Simulation summary

Compound, Symmetry, Theory, Absorption of a small sphere in water (400 to 700 nm) [μm²/μm³], Absorption of a small sphere in water (700 to 1350 nm) [μm²/μm³]
Sr2AgAl7, "P-4m2, tetragonal", r2SCAN, 11, 5.1
TaMoRh6, "P4/mmm, tetragonal", r2SCAN, 6.6, 2.3
MgRhPt2, P4/mmm, r2SCAN, 15, 2.6
Hf4AuC2Sb, "P-6m2, hexagonal", r2SCAN, 19, 5.4